First-principles data

At the r2SCAN with a full core hole level, an O atom (of a hydroxyl; neighbours In at 2.13 Å (which has 5 O), In at 2.19 Å (6 O); H at 0.987 Å; 0.99 Å from the defect) at interstitial H (charge +1; as a hydroxyl; nearest metals In at 2.6 Å, In at 2.6 Å, In at 2.9 Å, Ga at 3.1 Å and In at 3.1 Å) in amorphous InGaZnO4 of low density (5.24 g/cm³) (1 eV broadening, energy scale calibrated to ZnO's measured peak) (remark: not checked against measurements; a learned potential made the glass) shows an O K-edge σ$_{abs}$ at peak 1 of 2 of 0.91 Mb and a X-ray absorption cross-section σ at the 2nd of 2 O K-edge peaks of 1.48 Mb. At the HISS level, C on Si's site next to interstitial Na in diamond cubic Si in Fd-3m (net spin 0 μB at charge +1 and 1 μB at charge 0) (remark: one charge is never the lowest (negative U); the pair isn't bound at some charges; such values missed their lab check) shows a lattice relaxation energy in charge state +1, starting from the relaxed structure of charge state 0 of 1.15 eV. At the r2SCAN molecular dynamics level, one impact of a neutral 50 eV Ar atom on α-quartz SiO2(0001) with 9.7 geminal silanols per nm², after 9.7 exchanges per nm² of OH for Cl (incident along the normal, aimed at a point 0.1 Å from the highest Si atom, on a line that passes 1.31 Å from Cl 1.5 Å above the top and 0.10 Å from Si at the top, slab at 0 K) (remark: one trajectory, not a mean) shows an Ar projectile depth at deepest penetration (from the topmost host atom, positive downward) of -0.97 angstrom, a minimum projectile–Cl separation during the impact of 1.73 angstrom, a minimum projectile–O separation during the impact of 1.95 angstrom, a minimum projectile–Si separation during the impact of 1.58 angstrom, a max. recoil energy (target Si atoms) of 3.73 eV and a max. recoil energy (target O atoms) of 3.45 eV. According to HSE06 on r2SCAN geometries, an In atom (bonded to 5 O; to 6 O without the defect; 2.55 Å from the defect) at interstitial H (charge +1; as a hydroxyl; nearest metals In at 2.6 Å, In at 2.6 Å, In at 2.6 Å, In at 2.7 Å and In at 2.8 Å) in amorphous In$_{2}$O$_{3}$ (a-In$_{2}$O$_{3}$) (remark: such values missed their lab check, which had only other elements; a learned potential made the glass) has a ¹¹⁵In NQCC (C_Q) of -251 MHz. At the r2SCAN + one-dimensional multiphonon theory with HSE06 coupling level, the $\mathrm{Pb_{Al}}$ defect in sapphire (Al$_{2}$O$_{3}$) (total spin moment of 0 μB in the +1 charge state and 1 μB in the 0 charge state) (remark: other routes probably dominate; such values missed their lab check badly, and real capture can be far faster) shows a σ$_{n}$ (direct multiphonon, 300 K, q = +1) of 9.7e-21 cm². According to ωB97M-V/C-PCM//B3LYP-D4, the aqueous cleavage of the Ge-Si bond of Ge(OH)2-Si on an edge of a ten-atom cage cut from silicon and capped with H, as on a (100) face, with Si elsewhere (a cluster model of SiGe) by HF (3 additional explicit H₂O, etchant at 1 mol L⁻¹, associative reaction path) (remark: this method missed its lab check; ωB97M-V's barriers for Ge and SiGe are far above those from measured etch rates) has a Gibbs free energy barrier at 25 °C (largest rise from the reactants or any preceding minimum) of 133.9 kJ mol⁻¹ and a base-10 logarithm of the per-bond Eyring rate in s⁻¹ at 25 °C and an etchant concentration of 1 mol L⁻¹ of -10.7. At the LAK on r2SCAN geometries level, antimony-doped GeO$_{2}$ in the rutile (P42/mnm) structure (Sb on 2.08% of Ge sites, 7.5×10²⁰ Sb atoms per cm³) (periodic dopants in the neutral charge state, lattice vectors of the r2SCAN-relaxed undoped host, spin-orbit effects omitted) (remark: the same calculation in HSE06 missed its lab check) shows a Fermi level relative to the valence band maximum of 3.690 eV, a blue shift of the absorption edge of 0.971 eV, a conduction-electron optical mass m$_{opt}$ of 0.420 m0 and an unscreened plasma energy ħω_p of 1.56 eV. According to ωB97X-D3(BJ), gaseous IrH(acac)(CH3) (acac: acetylacetonate) has a dipole moment of 3.38 D. At the r2SCAN+rVV10 level, Hf$_{0.5}$Zr$_{0.5}$O$_{2}$ in the antipolar Pbca structure, dual-substituted on the cation sublattice with 3.12% Ba and 6.25% Ta (fully relaxed, single Zr$_{15}$Hf$_{14}$Ta$_{2}$BaO$_{64}$ SQS) shows a mean Bader net atomic charge on tantalum of 3.03 e, a mean Bader net atomic charge on hafnium of 2.73 e, a mean Bader net atomic charge on zirconium of 2.69 e, a mean Bader net atomic charge on barium of 1.54 e and a mean Bader net atomic charge on oxygen of -1.34 e. At the HSE06 ΔSCF on r2SCAN+rVV10 geometries level, a Cl atom (in ClF2; bonded to 2 F, and to O of the surface) of reacted ClF3 (split into ClF2 (on O) and F (on Hf)) on fluorine-terminated m-HfO$_{2}$(001) with a bridging F density of 7.6 nm⁻² (coverage = 0.95/nm2) (remark: its lab check passed, but had no case like this; one of several forms of this termination; the surface is metastable, as it has a lower form; other products may be lower; less sure, as electrons probably drifted into a level that the hole pulls down) shows a Cl 2p3/2 core ionization energy (relative to the vacuum level of the surface with no adsorbate, calibrated using one experimental peak) of 210.72 eV. According to harmonic transition-state theory on r2SCAN+rVV10//rev-vdW-DF2, CHCHCHCHCHCO* dissociation into CHCHCHCHCH* and CO* on Rh(100) (remark: the same calculation in rev-vdW-DF2 missed its lab check on barriers) has a log10 of the forward rate coefficient in s⁻¹ at 200 °C of 5.1, a log10 of the forward rate coefficient in s⁻¹ at 300 °C of 6.6, a log10 of the forward rate coefficient in s⁻¹ at 400 °C of 7.7 and a log10 k$_{b}$ (s⁻¹ per site, unit coverages) at 300 °C of 1.1. According to harmonic transition-state theory on rev-vdW-DF2, the reaction Ir(cyclo[CCH$_{2}$CH$_{2}$CHCHCH$_{2}$CH$_{2}$CH])(EtCp)* → Ir(EtCp)* + cyclo[CCH$_{2}$CH$_{2}$CHCHCH$_{2}$CH$_{2}$CH]* on Ir(111) (remark: this method missed its lab check on barriers; an adsorbate's ring lies on the surface, and has nearly left its metal; no saddle was found on the path) has a log10 of the forward rate coefficient in s⁻¹ at 200 °C of 0.2, a log10 of the forward rate coefficient in s⁻¹ at 300 °C of 2.8 and a log10 of the forward rate coefficient in s⁻¹ at 400 °C of 4.6. At the rev-vdW-DF2 level, solid Cu3(C4H2F3N2)3 (C4H2F3N2 has SMILES FC(F)(F)c1cc[n-]n1) (molecular solid crystallizing in P21/c, primitive cell containing 8 formula units) shows a mean Cu–N bond distance of 1.852 angstrom, a shortest C···H contact between neighbouring molecules of 2.62 angstrom, a shortest F···H contact between neighbouring molecules of 2.38 angstrom, a shortest N···C contact between neighbouring molecules of 3.16 angstrom and a shortest Cu···Cu contact between neighboring molecules of 2.97 angstrom. At the rev-vdW-DF2 level, the band of the O-H stretch of OH bonded to three Mo (one mode per cell) at the reacting site after the step H2O → OH* + H* (H2O dissociates at a bond to H) on bare Mo(110) (1.1 nm² cell) (remark: not checked against measurements; the product may have lower forms) shows an integrated IR absorption intensity per cell, polarised along the surface normal of 33 km/mol. According to r²SCAN, a Zn atom (bonded to 4 O at 1.90 to 2.05 Å) in amorphous mixed oxide of indium, gallium and zinc in the atomic proportions 2:1:3 (quenched, defect-free, sample ID 6) (remark: such values missed their lab check; a learned potential made the glass) has a ⁶⁷Zn quadrupole coupling constant (C_Q) of -20.5 MHz and a η (EFG) of 0.48. At the DD-PBE0 on HSE06 geometries level, the $\mathrm{Ga_{Sn}}$–$\mathrm{Ta_{Sn}}$ pair in tetragonal rutile SnO$_{2}$ (charge +1, spin 1/2, about Cs symmetry, nucleus: Sn with 6 O at 2.03 to 2.21 Å, 2.21 Å from the atom with the most spin) (remark: the isotropic part lacks core polarization) shows a ¹¹⁹Sn isotropic hyperfine parameter of 99.3 MHz and an anisotropic ¹¹⁹Sn hyperfine coupling constant b (A∥ = a + 2b) of 5.87 MHz. At the r²SCAN level, Al on Zn's site next to N on Se's site in zinc-blende ZnSe in F-43m (charge 0, C3v symmetry, local vibrational mode: the 4th highest of 4, 2-fold degenerate) shows a ν$_{harm}$ of 303 cm⁻¹. At the PBE0-D3(BJ)/SMD//B3LYP-D4 level, F⁻ attack on an Y(OH)$_{2}$(H$_{2}$O)-OY(OH)$_{2}$(H$_{2}$O) cluster representing Y$_{2}$O$_{3}$ with Y–O bond rupture in aqueous medium (extra explicit waters: 3, etchant: 1 M, path: new group binds to the metal first) (remark: this method missed its lab check; in ωB97M-V/SMD it lies below a neighboring minimum, so is no barrier from that side; includes the metal's uptake of water; the metal may hold too few waters; forms with a further bridge, which can be much lower, were left out) shows a Gibbs free energy ΔG at 25 °C of the second transition state, in which the Y–O bond breaks and H is transferred, referenced to infinitely separated reactants of -32.2 kJ mol⁻¹. According to r2SCAN on PBEsol geometries, tungsten atoms randomly occupying nickel lattice sites in orthorhombic nickel silicide NiSi in Pnma (Ni-site fraction 24%, overall site fraction 12.0/100) (remark: a cell changed shape, which a film might not allow) has an approximate relative contribution of nickel to the PDOS at E$_{F}$ of 56 %, an approximate relative contribution of silicon to the PDOS at E$_{F}$ of 14 % and an approximate relative contribution of tungsten to the PDOS at E$_{F}$ of 31 %. At the r²SCAN level, the $\mathrm{Nb_{Zn}}$ defect in zinc blende ZnS in F$\bar{4}$3m (remark: the spin is unsure) shows a Nb site-projected magnetic moment inside the PAW augmentation sphere, defect charge 0 of 1.85 μ_B. At the r2SCAN+rVV10 level, non-polar orthorhombic Hf$_{0.5}$Zr$_{0.5}$O$_{2}$ (space group Pbcn) co-doped with 3.12 cat.% Ge and 3.12 cat.% Ce (fully relaxed, single Hf$_{15}$Zr$_{15}$GeCeO$_{64}$ SQS) shows a mean Bader net atomic charge on germanium of 2.54 e, a mean Bader net atomic charge on hafnium of 2.74 e, a mean Bader net atomic charge on zirconium of 2.70 e, a mean Bader net atomic charge on cerium of 2.43 e and a mean Bader net atomic charge on oxygen of -1.35 e. According to r²SCAN, a normal Si-Si bond with 2 extra F atoms near the interface of SiO$_{2}$ on the (001) face of Si$_{0.5}$Ge$_{0.5}$ strained to Si (d$_{int}$ = 1.6 Å (in Si$_{0.5}$Ge$_{0.5}$, from interface #1)) (remark: one site in one model; its depth differs with its charge; not checked against measurements) has an E$_{pass}$ (vs. F$_{2}$ molecules, E$_{F}$ at Si$_{0.5}$Ge$_{0.5}$ midgap, exothermic if negative) of -8.10 eV and a passivation reaction energy (negative if exothermic) from 2 HF, releasing H2 (Fermi level at mid-gap of Si0.5Ge0.5) of -2.46 eV. According to ωB97X-D3(BJ), the prereaction complex for gas-phase formation of Pt(NH$_{2}$)$_{2}$F$_{4}$ and HF from Pt(NH$_{2}$)F$_{5}$ and NH$_{3}$ by protonolysis (S = 1) has a distance between the H and F atoms that become bonded in the reaction of 1.76 angstrom and a bond order (Mayer) of the H–F bond formed on going from reactants to products of 0.08. According to DD-PBE0, an interstitial O$_{2}$ in amorphous InGaZnO_x (In:Ga:Zn = 1:4:1) (remark: a learned potential made the glass; not checked against measurements, and a related check on crystals missed) has a standard deviation of the effective correlation energy (U) for sites next to voids of 0.47 eV. According to rev-vdW-DF2, Al(C2H5)Cl2 adsorbed on Al-terminated Ni2Al3(10-11) (remark: this method missed its lab check) has a binding energy to the surface (negative if bound) of -2.41 eV and a reaction energy to form it from solid aluminum and gaseous CH$_{4}$, HCl and H$_{2}$ of -3.16 eV. At the LAK on r2SCAN geometries level, an O atom (bonded to 2 In and 2 Zn; 2.94 Å from the defect) at an O vacancy with one H 2.5 Å away (charge -1; as H on metal; the missing O was bonded to 3 In; the metals nearest to the vacant site are In at 1.9 Å, In at 2.2 Å, In at 2.4 Å, In at 2.5 Å and Ga at 3.6 Å) in amorphous mixed oxide of indium, gallium and zinc in the atomic proportions 5:1:6 (remark: such values missed their lab check; a learned potential made the glass; it may ionize in a larger cell; metals trap two of the electrons, and in HSE06 such forms are almost never as stable as charge +1; includes a lasting rearrangement of the glass) shows a ¹⁷O quadrupole coupling constant (C_Q) of -1.18 MHz. At the transition-state theory on PBEsol level, a single aluminum adatom at an A-type step, with its square microfacet, on Pd(111) (remark: the same calculation in r2SCAN+rVV10 missed its lab check on barriers; the adatom is metastable, as it's lower once it enters or rearranges the surface) shows a hopping rate per path along the step edge, at its foot, at 25 °C of 380 s⁻¹, a hopping rate per path along the step edge, at its foot, at 100 °C of 43000 s⁻¹, a hopping rate per path along the step edge, at its foot, at 250 °C of 9.6e+06 s⁻¹ and a hopping rate per path along the step edge, at its foot, at 400 °C of 1.9e+08 s⁻¹. At the transition-state theory on HSE06-D3(BJ)//r2SCAN+rVV10 level, the reaction C3H7* → H* + C3H6(g) (β-hydride elimination; the group's β H atom goes to a surface Ge atom that is two bonds from its site) at the two atoms of one dimer (Ge-C3H7 and Ge-H) on otherwise clean Ge(001)-2×1 (2.56 nm² cell) (remark: not checked against measurements; the products lie above the transition state) shows a log10 k (k in s⁻¹) at 300 °C of -1.8, a log10 k (k in s⁻¹) at 400 °C of 0.4 and a log10 k (k in s⁻¹) at 500 °C of 2.1. At the RPBE on r2SCAN geometries level, vacancy-mediated vanadium diffusion in tetragonal Ru-Al compound Ru$_{2}$Al$_{3}$ in I4/mmm (occupying the Al lattice site, associated with a missing Al atom) (remark: not checked against measurements) shows an E$_{b}$(solute–vacancy), with E$_{b}$ > 0 for attraction of 0.25 eV. At the LAK on r2SCAN geometries level, AlSb (F-43m) with S on 3.12% of the Sb sites (5.4×10²⁰ cm⁻³) (periodic array of neutral dopants, at the undoped r2SCAN+rVV10 lattice, no spin-orbit coupling) (remark: not checked against measurements; its carriers are neither clearly free nor bound; the conduction band edge is ill-defined) shows a shift of the lowest split CBM level upon doping of -0.166 eV, a spectral weight carried by the lowest level arising from the conduction-band-edge splitting of 33 %, a conduction band edge shift ΔE$_{c}$ on doping (second-lowest split level) of 0.043 eV and a spectral weight of the second-lowest level of the split conduction band edge of 63 %. At the HSE level, an N vacancy near the interface of SiO2 on GaN(1-100) (6.2 Å into the GaN from interface 1, at a site bonded to 4 Ga) (remark: one site in one model; a metastable level; this method missed its lab check) shows a +2/+1 trap level above the valence band edge of amorphous SiO$_{2}$ of 1.30 eV and an E$_{CBM}$(a-SiO$_{2}$) − ε(+2/+1) of 6.17 eV. According to HSE06 on r2SCAN geometries, an O atom (bonded to 3 In and 1 Ga; 3.33 Å from the defect) at an O vacancy (charge +2; the missing O was bonded to 4 In; nearest metals In at 2.2 Å, In at 2.4 Å, In at 2.5 Å, In at 2.8 Å and Zn at 3.3 Å) in amorphous In-Ga-Zn oxide (In:Ga:Zn = 3:1:1) (remark: such values missed their lab check; a learned potential made the glass; includes a lasting rearrangement of the glass; the sign means little, as η is near 1) has a ¹⁷O quadrupole coupling constant (C_Q) of -2.04 MHz.